Computed values

We ran DFT (LDA) on SrNiSiGe2 (space group Fmm2) and found that its computed band gap is 0.00 eV.